Formula, Space group, System, Theory, Remark, Result
gas-phase reaction AsH2(tBu) + NH3 → AsH2(NH2) + isobutane, -, -, transition-state theory on ωB97M-V//PBE0-D3(BJ), not checked against measurements; the barrier from the reactants' complex may be much higher, log10 k_eff (s⁻¹) per molecule at 100 Pa co-reactant pressure and 200 °C -27.3; log10 k_eff (s⁻¹) per molecule at 100 Pa co-reactant pressure and 300 °C -22.0; log10 k_eff (s⁻¹) per molecule at 100 Pa co-reactant pressure and 400 °C -18.4
O vacancy near the a-Al₂O₃/c-In₂O₃(001) (bixbyite) interface, -, "7.3 Å into the bixbyite In2O3 from interface 1, total charge +2, reaction: H in the O vacancy + H on a nearby anion → the vacancy + H2", HISS, one path at one site in one model; may include a change elsewhere in the stack; not checked against measurements, energy barrier from the initial state to the transition state 0.84 eV; reverse activation energy 0.12 eV; reaction energy 0.72 eV
vapor-phase elimination of atomic F from MoF₄Cl to give MoF₃Cl, -, -, PBE0-D3(BJ)//ωB97X-D3(BJ), not checked against measurements, 0 K bond dissociation energy 3.77 eV
bare C54-TiSi₂(001) slab, -, "reaction Hf(NMe2)4 → C8H23HfN4* + H* (by C-H scission; Hf(NMe2)4 = tetrakis(dimethylamido)hafnium) at a full inhibitor layer of 3-hexyne (bound by hexyne → C6H9* + H*; 2.6 per nm²), less one molecule per cell,, lateral cell area 1.57 nm², under 10 Pa of gas", transition-state theory on r2SCAN+rVV10, "not checked against measurements; from a constrained structure, not a true saddle; the slab has a lower form; with estimated vibrations", "Arrhenius Ea of the reaction from the adsorbed state at 250 °C 1.34 eV; log10 of the pre-exponential factor for the reaction from the adsorbed state in s⁻¹ at 250 °C 13.1; log10(k/s⁻¹) from the adsorbed state at 250 °C 0.2; log10 of the backward rate constant (s⁻¹) at 250 °C 0.8; base-10 logarithm of the reactive sticking coefficient, 250 °C -5.9"
AlMe2Cl adsorbed on amorphous SiO2 with 4.1 OH per nm², -, associative (non-dissociative) adsorption at 0.69 nm⁻², r2SCAN+rVV10, "this method missed its lab check; one small patch, and a learned potential made the glass; the surface is metastable, as it has a lower form", E(adsorbate/surface) − E(surface) − ½E([AlMe2Cl]2) -0.85 eV
wurtzite AlN doped with 41.7% Sc on the cation sites, -, "ε = -2% (biaxial), (0001) film, Al₂₈Sc₂₀N₄₈ SQS supercell, collective wurtzite-to-wurtzite inversion via the layered-hexagonal geometry", HSE06 on r2SCAN+rVV10 geometries, -, theoretical band-gap energy (at the transition state) 2.3 eV
gaseous MoCl4(NCMe)⁺, -, "doublet, cation of: (acetonitrile)tetrachloromolybdenum", ωB97X-D3(BJ), -, maximum Hirshfeld spin population on a single Cl atom 0.09; Hirshfeld spin population on the acetonitrile ligand 0.02
intrinsic stacking fault (ISF) on the (111) plane of random zincblende GaAs₀.₂₅Sb₀.₇₅, -, in the absence of segregation, PBEsol on r2SCAN geometries, the same calculation in r2SCAN missed its lab check, fault energy per unit area 44.1 mJ/m²
"ZnO(0001) (wurtzite, hydroxylated, 5.6 bridging OH/nm²)", -, "surface O atom (bonded to H and 2 Zn; accepting an H bond from O, donating an H bond to O; 0.2 Å above the adsorbate-free surface's top heavy atom) beside the adsorbed product of the step O-ZnEt* + O3 → O-Zn(CH2CH2-OOOH)* (earlier: ZnEt2 binds at O-H and loses Et as C2H6), surface coverage 0.92 nm⁻²", PBEsol ΔSCF on r2SCAN+rVV10 geometries, "its lab check passed, but had no case like this; the slab has an unscreened polarization field; the slab's own field lowers the top's lines by roughly 0.2 eV against the substrate's; the product may have lower forms", "O 1s core ionization energy (relative to the vacuum level of the surface with no adsorbate, calibrated using one experimental peak) 534.69 eV; ΔEB(O 1s) relative to the substrate line 1.17 eV"
gas-phase reaction SbH → Sb + H, -, -, ωB97M(2)//PBE0-D3(BJ), -, bond dissociation enthalpy at 298 K 242.9 kJ mol⁻¹
"HfO₂(1̄11) (monoclinic, fluorinated, 18.3 F/nm²)", -, "one impact of a neutral 50 eV Ar atom, incident along the normal, aimed at a point 0.1 Å from the middle of the widest gap between the top atoms, on a line that passes 1.73 Å from F 1.0 Å above the top and 1.85 Å from F 0.3 Å above the top, slab at 0 K", r2SCAN molecular dynamics, "not checked against measurements; a longer run might end differently; one trajectory, not a mean", "number of the slab's bonds left broken (between the atoms that remain, after relaxing) 0.00"
"In-Ga-Zn oxide (amorphous, 2:3:1 metal atomic ratio)", -, "In atom (bonded to 6 O at 2.08 to 2.37 Å), sample 2, generated by quenching, no defect introduced", HSE06 on r2SCAN geometries, "such values missed their lab check, which had only other elements; a learned potential made the glass", ¹¹⁵In quadrupolar coupling constant C_Q 203 MHz
interstitial Ta in amorphous Ru₃₇Ta₃₇N₂₆, -, "largest interstitial voids as initial sites, relaxed, arithmetic mean over sites", r2SCAN, not checked against measurements; a learned potential made the glass, insertion energy relative to bulk Ta 0.24 eV
"Si(110), with one H on each top Si atom", -, "etch step (*Si)(*SiH)2Si(OH) + H2O(g) + NH3(g) → (*Si)(*SiH)Si(OH)2 + *SiH2 + NH3(g) (H2O breaking the Si-Si chain bond, with NH3 as the proton's relay), 1.25 nm² cell", transition-state theory on rev-vdW-DF2//r2SCAN+rVV10, r2SCAN+rVV10 missed its lab check on barriers, log₁₀ of the surface reaction rate constant k (s⁻¹) from the adsorbed state at 25 °C -23.6; log₁₀ of the surface reaction rate constant k (s⁻¹) from the adsorbed state at 250 °C -8.9; log₁₀ of the surface reaction rate constant k (s⁻¹) from the adsorbed state at 600 °C -1.0
SiH₂Cl₂ adsorbed on (111)-oriented NiSi with Ni/Si termination after predeposition of 2.6 Si atoms/nm², -, A = 1.16 nm², r2SCAN+rVV10//rev-vdW-DF2, the same calculation in rev-vdW-DF2 missed its lab check on clean surfaces, "adsorption energy, with more negative values meaning stronger binding -0.40 eV; adsorption energy penalty vs. the clean surface (positive = weaker binding) 0.02 eV"
"In-Ga-Zn oxide (amorphous, 1:3:6 metal atomic ratio)", -, "O atom (bonded to 1 In and 2 Zn; 2.67 Å from the defect) at an O vacancy (charge +2; the missing O was bonded to 1 In, 2 Ga and 1 Zn; nearest metals Zn at 2.3 Å, In at 2.6 Å, Ga at 2.8 Å, Ga at 2.9 Å and Ga at 3.1 Å)", r2SCAN, "not checked against measurements; a learned potential made the glass; without the cell's charged background, about 0.2 eV higher per unit of positive charge; with the core hole its sign may differ", initial-state O 1s binding energy relative to the average for oxygen in the defect-free film -0.22 eV; initial-state O 1s core-level binding energy shift relative to the same atom in the defect-free structure 0.39 eV
4H-SiC, "P6₃mc, #186", "Mn_{Si}, 4H polytype, charge +1, spin 1, on the hexagonal site of Si, about C3v symmetry, nucleus: Si with 4 C at 1.87 to 1.90 Å, 3.11 Å from the atom with the most spin, mean of 3 alike", HSE06, may be spin-contaminated; the isotropic part lacks core polarization, isotropic HFCC of ²⁹Si -10.6 MHz; ²⁹Si anisotropic hyperfine parameter b (with A∥ = a + 2b) -1.01 MHz
dissociation step *Mo(CO)₆ → *Mo(CO)₅ + *CO on O/Mo(110) with 11.4 O atoms per nm² already on the surface, -, A = 1.75 nm², harmonic transition-state theory on optB88-vdW//rev-vdW-DF2, "the same calculation in rev-vdW-DF2 missed its lab check on clean surfaces' barriers; the layer has a lower arrangement that the search missed; the layer rearranges into a higher form than its reference, and a lower one may exist; may be too fast, as any rise to the separated fragments isn't counted", log10 of the unblocked reaction probability per gas-surface encounter at 300 °C (no blocking by the layer) -3.0
elementary step AlH(CH₃)₂F* → Al(CH₃)₂F* + H* on the Al termination of RuAl(100) at 13.0 nm⁻² F precoverage, -, A = 1.07 nm², harmonic transition-state theory on RPBE//rev-vdW-DF2, "the surface itself rearranges; the layer rearranges into a higher form than its reference, and a lower one may exist; no saddle, and the path may rise further", log10 of the forward rate constant in s⁻¹ at 200 °C 1.4; log10 of the forward rate constant in s⁻¹ at 300 °C 3.2; log10 of the forward rate constant in s⁻¹ at 400 °C 4.4
bare β-Si3N4(0001), -, "surface Si atom (bonded to 3 N, and to Cl of the adsorbate; 0.3 Å below the adsorbate-free surface's top heavy atom) beside reacted SiH2Cl2 (split into ClH2Si (on N and Si) and Cl (on Si)), coverage 0.67 per nm²", r2SCAN+rVV10, "the surface is metastable, as it has a lower form; other products may be lower", smallest bond length d(Si–N) 1.61 Å; largest bonded Si–N distance 1.77 Å; Si–Cl bond length to the adsorbate 2.30 Å
hexagonal ZnO (P63mc) with Mg substituting for 2.78% of the Zn atoms (1.2×10²¹ cm⁻³), -, "non-SOC calculation, ordered array of neutral impurities, host at its undoped r2SCAN lattice constants", r2SCAN, not checked against measurements, "relative conduction band velocity at EF assuming one electron per dopant (doped over undoped, with the dopant-array band-folding correction) 1; Bloch character of the unfolded conduction band at the filling level for one electron per dopant atom 99 %; Mg-projected weight of the conduction band at the EF expected for one electron per dopant 0.3 %; projected weight of the undoped conduction band on the atom to be replaced, at the level one electron per dopant would reach 1.2 %"
Ag at the Σ17 (410)[001] symmetric tilt grain boundary in fcc Cu, -, "solute in place of Cu, solute density per area 3.79 nm⁻²", r2SCAN + Landauer transport, this method missed its lab check on pure metals' clean boundaries; may not be converged, additional specific resistance due to the solute 0.030 fΩ m²; areal resistance 0.159 fΩ m²; electron reflection coefficient R (mean) 15.3 %; specific Landauer conductance (per unit area) 0.9614 ×10¹⁵ S/m²
"In-Ga-Zn oxide (amorphous, 4:1:1 metal atomic ratio)", -, "O atom (bonded to 4 In; 3.34 Å from the defect) at interstitial H (charge -1; as H on metal; nearest metals In at 1.7 Å, In at 2.1 Å, In at 3.1 Å, Ga at 3.2 Å and Ga at 3.4 Å)", HSE06 on r2SCAN geometries, such values missed their lab check; a learned potential made the glass; usually not the lowest form at this charge, nuclear quadrupole coupling constant C_Q of ¹⁷O 1.47 MHz
non-crystalline In-Zn oxide of metal composition In:Zn = 1:3, -, "O atom (bonded to 2 In and 2 Zn; 3.39 Å from the defect) at an O vacancy holding two H (charge +2; as one H on metal and a hydroxyl; the missing O was bonded to 1 In and 3 Zn; nearest metals Zn at 1.9 Å, Zn at 1.9 Å, In at 2.4 Å, Zn at 2.5 Å and Zn at 3.0 Å)", r2SCAN, "such values missed their lab check; a learned potential made the glass; the sign means little, as η is near 1", nuclear quadrupole coupling constant C_Q of ¹⁷O 2.04 MHz; EFG asymmetry parameter η 0.98